r2SCAN predicts that K2NaIrCl6 (I4/m) has a calculated widest gap near the Fermi level of 2.092 eV and a calculated gap between filled and empty levels of 2.092 eV.

PBEsol predicts that BaZn2Bi2 (P-3m1) (remark: without LO-TO splitting) has a highest zone-center phonon frequency of 144 cm-1.

HSE06 gives the (11-20) surface of NaGeP (P63mc) (3.6 Å film) a mean distance to the nearest neighbour of 2.456 Å, a distance between the film's outermost nuclei of 1.882 Å and a shortest distance between two atoms of 2.269 Å.

HSE06 predicts that substitutional Cl on the N site (ClN) in Ba2PdCuN (P4/mmm) (on 1 of 6 sublattice sites) has a substitution energy of -1.49 eV.

PET-OMat-S (machine-learned potential) predicts that the (100) face of LuMn2Ge2 (I4/mmm) (5.8-Å-thick slab) has a surface energy of 1.63 J/m2.

r2SCAN+SOC gives ZrTa3W8 (P3m1) (remark: doubtful: it includes the strain energy of another functional's geometry) an energy of mixing from TaW2 and ZrW2 in the P63/mmc structure of 0.145 meV/atom.

HSE06+D3(BJ) predicts that a neutral Ga vacancy (site 2 of 5) in InGa5Se5S (Cm) (36-atom cell, from the pure elements) (remark: doubtful: it includes the strain energy of another functional's geometry) has a formation energy of 3.77 eV.

r2SCAN+rVV10 predicts that the (100) face of SrMg2Sn2 (P4/nmm) (9.5-Å-thick slab) has a density of states within about 0.2 eV of the Fermi level of 0.218 states/eV per atom.

r2SCAN+D3(BJ) predicts that ZrTiVSe6 (Cm) has a formation energy of -1.19 eV/atom.

rMS-RPBEl predicts that Mg4ScRh5 (P4/mmm) (remark: doubtful: it includes the strain energy of another functional's geometry) has a formation energy of -0.54 eV/atom.

r2SCAN+SOC predicts that substitutional Hg on the Zn site (HgZn) in Mg2ZnO3 (P4_2/mmc) (on 1 of 8 sublattice sites) has a substitution energy of 2.92 eV.

PBEsol+D3(BJ) predicts that a sheet of Bi2O2BrI (P4mm) (2 layers) has a hole mass (harmonic mean over directions) of 0.481 m_e.

HISS predicts that the (100) face of Cu2SiSe3 (Cmc2_1) (5.7-Å-thick slab) has a calculated smallest direct gap of 2.989 eV.

PET-OMAD-S (machine-learned potential) gives substitutional Te on the Sb site (TeSb) (next to 3 Al and 1 Ga) in ordered Ga0.25Al0.75Sb (Pmm2) (on 1 of 16 sublattice sites) a substitution energy of -0.37 eV.

PBEsol gives MnAg8Cu2 (C2/m) a volume of 15.5 Å³/atom.

optPBE-vdW gives substitutional Sc on the Ta site (ScTa) (site 1 of 2) in TiTa2NbC4 (P4mm) (on 1 of 8 sublattice sites) a density of states within about 0.4 eV of the Fermi level of 0.308 states/eV per atom.